alpha-GaN, Tc-on-Ga substitution, net spin moment: 1 μB for charge +1, 0 μB for charge 0; r2SCAN (remark: such energies were too low in their lab check); vertical photoionization energy (electron release from charge 0): 0.85 eV; vertical emission energy if radiative (hole capture at charge 0): 1.52 eV